According to PBEsol, Cs2Br2Cl3F [#156] has an energy of mixing from CsBrF2 and CsBrCl2 in the P63/mmc structure of 12.35 meV/atom.
At the HSE06 level, Cs2Br2ClF3 [#156] shows an energy of mixing from CsBrF2 and CsBrCl2 in the P63/mmc structure of 8.164 meV/atom.